Calculated properties

With r²SCAN, we obtain for the (010) surface plane of RbLiZn3O4 [Cm] an ionization potential of 4.99 eV.
Calculations on Na2LiP3O9·4H2O [P-1] with r2SCAN+rVV10 yield a bulk modulus B_0 of 34 GPa.